Simulation summary

| Formula | System | Theory | Remark | Bader charge on the attacked La atom [e] | Bader charge q(O) of the leaving atom [e] |
|---|---|---|---|---|---|
| amorphous La2Si2O7 | reaction La-O + NH3 → La-NH2 + H-O of one molecule with one La-O bond, at one 2.36 Å bond picked for a low transition state, with the attacked La bonded to 7 O, and the leaving O to 3 La at angles of 109° and 110° to the bond, before the molecule comes | r²SCAN+rVV10 | a learned potential made the glass | 2.18 | -1.33 |